Calculated properties

triclinic AgInNi3 (P-1, #2)
functional: PET-OMat-S (machine-learned potential)
formation energy from the elements: 0.1 eV per atom

hexagonal GeMnTa (P-62m, #189)
functional: mBEEF
remark: doubtful: it includes the strain energy of another functional's geometry
formation energy from the elements: -0.2 eV per atom

trigonal BeHg2Te3 (P-3m1, #164)
functional: DFT-PBEsol
formation energy from the elements: 0.0 eV per atom

tetragonal Co2Fe9Pd (P4/mmm, #123)
functional: DFT-PBEsol
formation energy from the elements: 0.0 eV per atom